Computed values

formula, case, method, remark, oxygen-17 quadrupolar coupling C_Q [MHz], η (EFG)
amorphous InGaZnO4 with a low mass density of 5.24 g cm⁻³, "O atom (bonded to 1 In, 1 Ga and 2 Zn; 2.58 Å from the defect) at interstitial H (charge +1; as a hydroxyl; nearest metals Ga at 2.4 Å, Zn at 2.5 Å, In at 2.9 Å, Zn at 2.9 Å and Zn at 3.0 Å)", DFT (r2SCAN), such values missed their lab check; a learned potential made the glass; includes a lasting rearrangement of the glass, -2.42, 0.41